Calculated properties

SnSeTe in Pnma, (0 1 0) face, 8.1 Å thick; PBEsol+D3 (remark: doubtful: it includes the strain energy of another functional's geometry); surface energy σ: 0.39 J m⁻²
AlMo2Ti in F-43m, (1 1 0) face, 6.6 Å thick; DFT (PBEsol); surface energy σ: 2.33 J m⁻²
Cu4Al in P-3m1, (10-11) surface, 9.0 Å film; vdW-DF3-opt1 (remark: doubtful: it includes the strain energy of another functional's geometry); surface energy σ: 1.51 J m⁻²
orthorhombic perovskite VScO3, (0 0 1) face, 5.0 Å thick; r2SCAN meta-GGA; surface energy σ: 1.65 J m⁻²
GaPdRhBa2 in P4/nmm, (1 0 0) face, 8.9 Å thick; HSE06 hybrid DFT (remark: doubtful: it includes the strain energy of another functional's geometry); surface energy σ: 0.67 J m⁻²
Ca2Ge3O8 in C2/m, (110) surface, 15.4 Å film; HSE06 hybrid DFT; surface energy σ: 0.88 J m⁻²
Ti2HfSi2 in P4/mbm, (1 0 0) face, 6.9 Å thick; r2SCAN meta-GGA; surface energy σ: 2.52 J m⁻²
NiCo2Fe3 in P4mm, (1 1 0) face, 6.9 Å thick; r2SCAN meta-GGA (remark: doubtful: it includes the strain energy of another functional's geometry); surface energy σ: 2.34 J m⁻²
ordered LiBr0.5I0.5 in Cm, (0 1 0) face, 10.8 Å thick; PET-OMat-S+D3(BJ) (machine-learned potential); surface energy σ: 0.28 J m⁻²
Cu2SiS2Se in Imm2, (0 1 0) face, 22.0 Å thick; mBEEF (remark: doubtful: it includes the strain energy of another functional's geometry); surface energy σ: 0.22 J m⁻²
MgLiBN2 in I-4m2, (1 0 0) face, 3.8 Å thick; rMS-RPBEl (remark: doubtful: it includes the strain energy of another functional's geometry); surface energy σ: 0.58 J m⁻²
Zn5Mn2 in C2/c, (1 1 0) face, 8.6 Å thick; r2SCAN+rVV10 (remark: not the ground state; doubtful: it includes the strain energy of another functional's geometry); surface energy σ: 1.53 J m⁻²
Heusler AlNi2Hf, (1 1 0) face, 10.6 Å thick; WC (remark: doubtful: it includes the strain energy of another functional's geometry); surface energy σ: 1.93 J m⁻²
Si3C in Cmcm, (001) surface, 10.0 Å film; MS-PBEl (remark: doubtful: it includes the strain energy of another functional's geometry); surface energy σ: 1.52 J m⁻²
Au2MnMg in Fm-3m, (1 1 0) face, 6.8 Å thick; HSE06 hybrid DFT (remark: doubtful: it includes the strain energy of another functional's geometry); surface energy σ: 0.94 J m⁻²
Ni2Pt2CoMn in P2/m, (0 0 1) face, 12.7 Å thick; SevenNet-0 (machine-learned potential); surface energy σ: 1.12 J m⁻²